Computed values

At the r2SCAN meta-GGA level, a tetragonal Tm2MgGe2(310) slab (space group No. 127) shows a specific surface energy of 1.33 J/m2.
At the r2SCAN meta-GGA level, hexagonal Ca3SbBO3 (space group No. 194) shows a r2SCAN-BTE κl ∥ a at room temperature of 2.59 W/mK, a b-axis lattice thermal conductivity at room temperature from the Boltzmann transport equation with r2SCAN of 2.59 W/mK, a κL along c at room temperature (r2SCAN-BTE) of 3.02 W/mK, a Λ at κ_cum/κL = 0.5 (r2SCAN phonon BTE, 300 K) of 23.7 nm, a κL (avg., isotopically pure, 300 K, r2SCAN-BTE) of 2.77 W/mK and a r2SCAN BTE 4ph share of heat-carrying phonon scattering at room temperature of 12.4 %.
At the HSE06 hybrid DFT level, rhombohedral Sn3Te4 (space group No. 166) shows a mass per unit volume of 6.36 g/cm^3 and an E_compound − E_competing phases of 19 meV per atom.
According to r2SCAN+rVV10, orthorhombic Zn3V2O8 (space group No. 64) has a formation energy of -2.19 eV atom⁻¹.
According to r2SCAN meta-GGA, YPt5Al2 (space group I4/mmm) has an ωp,mid/ωp,max (principal values) of 0.94, a solar-weighted absorptance of a planar surface of 46 %, a visible light transmittance of a film 10 nm thick of 20 %, a −ε1/ε2 at 633 nm of 0.00, a reflectance at 633 nm of 50 % and an absolute reflectance anisotropy between polarizations at 633 nm of 10 points.
At the r2SCAN+rVV10 level, tetragonal Cd2GeS4 (space group No. 82) shows a shear modulus G of 19 GPa and an elastic modulus of 50 GPa.
At the r2SCAN+rVV10 level, Ag2HgCl5 (space group C2/c) shows a calculated energy gap of 0.08 eV.
At the HSE06 hybrid DFT level, triclinic ErMoO4Br (space group No. 2) shows a formation energy of -2.50 eV atom⁻¹.